Simulation summary

We ran DFT (r2SCAN) on the point defect Ag_In in Pt8In2P (Cmmm) (on 1 of 6 sublattice sites) and found that its density of states within about 0.4 eV of the Fermi level is 0.530 states/eV per atom. When Ag4TeSeS6 (P1) is calculated with PET-MAD-S 1.6 (machine-learned potential), the bulk modulus is 30 GPa. We ran MACE-MPA-0 (machine-learned potential) on NaBeP (P-6m2) and found that its lowest optical phonon at the zone centre (negative if imaginary) is 135.2 cm⁻¹. When Pb4CdSeSTe3 (Cm) is calculated with DFT (r2SCAN), the mean distance from Se to its 5 nearest neighbours is 3.062 Å and the mean distance from S to its 5 nearest neighbours is 2.966 Å. We ran PET-OMat-S (machine-learned potential) on Co2Rh3NiAl6 (Immm) and found that its formation energy is -0.82 eV/atom. We ran hybrid DFT (HSE06) on the point defect V_Se^0 in NpOSe (P4/nmm) (supercell size: 24 atoms) and found that its net spin moment of the cell is 26 μB and its largest spin moment on one atom is 3.154 μB. We ran HISS on La6CN2 (110) (P-1) (slab thickness = 12.4 Å) (remark: doubtful: the cells may differ in a second way, such as a distortion that only some of them made, so their differences needn't come from the stated change) and found that its work function is 2.59 eV. When the point defect V_Te^0 (site 4 of 7) in HfZr3SeTe7 (Pm) (24-atom cell, μ_i = μ_i(pure element)) is calculated with MACE-MPA-0 (machine-learned potential) (remark: doubtful: it includes the strain energy of another functional's geometry), the formation energy is 2.20 eV. When the point defect W_Ag in gamma-CuTi-type TiAg (on 1 of 16 sublattice sites) is calculated with PET-MAD-S 1.6 (machine-learned potential), the substitution energy is 2.29 eV. We ran DFT (PBEsol) on Sc6SiS5 (C2/m) and found that its elastic Debye temperature is 526.1 K. When the point defect Zn_Al in TiRuRhAl (F-43m) (on 1 of 8 sublattice sites) is calculated with mBEEF, the density of states within about 0.4 eV of the Fermi level is 0.239 states/eV per atom. When the point defect Co_Ir in CrIrGa2 (Fm-3m) (on 1 of 8 sublattice sites) is calculated with DFT (PBEsol), the density of states within about 0.4 eV of the Fermi level is 0.643 states/eV per atom, the spin polarisation near the Fermi level is -26.83 %, the net spin moment of the cell is 23.39 μB and the largest spin moment on one atom is 2.867 μB. When AlGa3Se2S2Te2 (P1) is calculated with DFT (r2SCAN), the formation energy is -0.74 eV/atom. When W3Mo8 (C2/m) is calculated with r2SCAN-L, the density of states within about 0.4 eV of the Fermi level is 0.591 states/eV per atom. We ran DFT (PBEsol) on the (010) surface of Ag5Cu (Cm) (7.1 Å film) (remark: doubtful) and found that its density of states within about 0.2 eV of the Fermi level is 0.285 states/eV per atom. We ran MS-B86bl on the point defect P_B in Sc2TiRh5B2 (P4/mbm) (on 1 of 8 sublattice sites) (remark: doubtful: it includes the strain energy of another functional's geometry) and found that its substitution energy is -0.08 eV. We ran DFT (PBEsol) on the point defect Lu_Sc in ScCu6Si2 (P4/mmm) (on 1 of 4 sublattice sites) and found that its substitution energy is -0.13 eV. When the point defect Sc_i^0 in Ba2ScRuO6 (Fm-3m) (supercell size: 30 atoms) is calculated with hybrid DFT (HSE06) (remark: not the ground state), the calculated gap between filled and empty levels is 0.923 eV, the net spin moment of the cell is 6 μB and the largest spin moment on one atom is 2.069 μB. We ran DFT (r2SCAN) on HfSe (P6_3/mmc) and found that its lattice constant a is 3.451 Å and its lattice constant c is 7.445 Å. When Ag2NiAu (Cmmm) is calculated with HISS, the volume is 15.7 Å³/atom. When the point defect V_Ga^0 (site 2 of 6) in Ga6Al2AsSb7 (P3m1) (supercell size: 48 atoms) is calculated with DFT (r2SCAN), the mean outward shift of the defect site's first shell of neighbours is -0.294 Å and the largest shift of a host atom is 0.321 Å. When the point defect Ta_Fe^0 in Ta2Fe3Co (R-3m) (supercell size: 24 atoms) is calculated with DFT (PBEsol), the density of states within about 0.4 eV of the Fermi level is 1.242 states/eV per atom, the spin polarisation near the Fermi level is -1.19 %, the net spin moment of the cell is 7.284 μB and the largest spin moment on one atom is 0.938 μB. When Ga6AlN7 (R3m) is calculated with MACE-MPA-0 (machine-learned potential), the elastic constant C44 is 85.08 GPa, the Poisson's ratio (Hill average) is 0.240 and the Vickers hardness (empirical estimate) is 14.84 GPa. We ran DFT (PBEsol) on MgScPtCu (F-43m) and found that its density of states within about 0.4 eV of the Fermi level is 0.564 states/eV per atom. When Nb substituting for Ta in TiTaCo2Al4 (Pmm2) (1 in 4) is calculated with BEEF-vdW, the density of states within about 0.4 eV of the Fermi level is 0.567 states/eV per atom. When α-diniobium carbide (Pnma) is calculated with DFT (r2SCAN), the bulk modulus is 238 GPa. When RuIr (10-10) (P-3m1) (slab thickness = 4.7 Å) is calculated with WC (remark: doubtful: it includes the strain energy of another functional's geometry), the surface energy is 2.94 J/m2. When BaAuZn2Si (I4mm) is calculated with DFT (r2SCAN), the density of states within about 0.2 eV of the Fermi level is 0.355 states/eV per atom. When the point defect Bi_Sn in Ta3Sn (P4/mmm) (on 1 of 8 sublattice sites) is calculated with r2SCAN+rVV10, the substitution energy is 1.36 eV. We ran DFT (PBEsol) on Eu2Hf2O7 (Fd-3m) and found that its density of states within about 0.4 eV of the Fermi level is 0.798 states/eV per atom, its spin polarisation near the Fermi level is 99.64 % and its largest spin moment on one atom is 6.077 μB. When a 2D sheet of chromium sulfide chloride (CrSCl) (Pmmn) (1 ML) is calculated with LDA+U, the magnetic moment is 1.00 μB/atom. When the point defect Si_N (next to 4 Al) in Ga2Al3N4P (I-4m2) (on 1 of 20 sublattice sites) is calculated with r2SCAN+D3(BJ)-ATM, the substitution energy is 7.02 eV.